Simulation summary

Compound; Space group; Functional; Average volume per atom [Å³/atom]
EuIrC2; Amm2; r²SCAN; 14.7